- ScTaNi4Ga2 (P-6m2): MACE-MPA-0 (machine-learned potential) elastic stiffness constant C<sub>44</sub> 59.42 GPa, Poisson's ratio ν<sub>H</sub> in the Hill approximation 0.305, aggregate compressional wave velocity V<sub>P</sub> 5.245 km s⁻¹, polycrystalline transverse sound velocity 2.779 km s⁻¹, Debye temperature Θ<sub>D</sub> from the average sound velocity 382.8 K
- Li7Au2 (P-31m): MACE-MPA-0 (machine-learned potential) elastic stiffness constant C<sub>44</sub> 7.52 GPa, Poisson's ratio ν<sub>H</sub> in the Hill approximation 0.394, aggregate compressional wave velocity V<sub>P</sub> 2.777 km s⁻¹, polycrystalline transverse sound velocity 1.162 km s⁻¹, Debye temperature Θ<sub>D</sub> from the average sound velocity 151.5 K